First-principles data

CaVO2 (R-3m) | r2SCAN+U | phonon contribution to the Helmholtz free energy (T = 50 K): 61 meV atom⁻¹ | phonon contribution to the Helmholtz free energy (T = 100 K): 61 meV atom⁻¹ | phonon contribution to the Helmholtz free energy (T = 200 K): 54 meV atom⁻¹ | phonon contribution to the Helmholtz free energy (T = 298 K): 39 meV atom⁻¹ | phonon contribution to the Helmholtz free energy (T = 600 K): -43 meV atom⁻¹ | phonon contribution to the Helmholtz free energy (T = 1000 K): -208 meV atom⁻¹
VTi2O5 (#15) | r2SCAN+U | phonon contribution to the Helmholtz free energy (T = 50 K): 71 meV atom⁻¹ | phonon contribution to the Helmholtz free energy (T = 100 K): 70 meV atom⁻¹ | phonon contribution to the Helmholtz free energy (T = 200 K): 63 meV atom⁻¹ | phonon contribution to the Helmholtz free energy (T = 298 K): 50 meV atom⁻¹ | phonon contribution to the Helmholtz free energy (T = 600 K): -26 meV atom⁻¹ | phonon contribution to the Helmholtz free energy (T = 1000 K): -182 meV atom⁻¹
Rb2Se2O7 (#15) | r2SCAN | phonon contribution to the Helmholtz free energy (T = 50 K): 62 meV atom⁻¹ | phonon contribution to the Helmholtz free energy (T = 100 K): 58 meV atom⁻¹ | phonon contribution to the Helmholtz free energy (T = 200 K): 41 meV atom⁻¹ | phonon contribution to the Helmholtz free energy (T = 298 K): 15 meV atom⁻¹ | phonon contribution to the Helmholtz free energy (T = 600 K): -100 meV atom⁻¹ | phonon contribution to the Helmholtz free energy (T = 1000 K): -306 meV atom⁻¹
Cs2ZrO3 (Cmcm) | r2SCAN | phonon contribution to the Helmholtz free energy (T = 50 K): 44 meV atom⁻¹ | phonon contribution to the Helmholtz free energy (T = 100 K): 38 meV atom⁻¹ | phonon contribution to the Helmholtz free energy (T = 200 K): 18 meV atom⁻¹ | phonon contribution to the Helmholtz free energy (T = 298 K): -12 meV atom⁻¹ | phonon contribution to the Helmholtz free energy (T = 600 K): -143 meV atom⁻¹ | phonon contribution to the Helmholtz free energy (T = 1000 K): -374 meV atom⁻¹